Calculated properties

molybdenum sulfide (MoS2), lattice Mo atom given an initial recoil energy, 2H polytype (6 S neighbours), 150-atom box at 0 K on the r2SCAN+rVV10 lattice, knock-on velocity parallel to [1 -0.71 -0.29 -0.73], 24° from head-on at a bonded neighbour, clearing the S atom 2.2 Å ahead by 1.0 Å
functional: r2SCAN molecular dynamics
remark: not checked against measurements; from the kinematics of one head-on collision with a free atom
E_min of Xe ions to transfer E_d (any surviving defect): 20.2 eV
electron beam energy threshold for any lasting displacement damage: 557 keV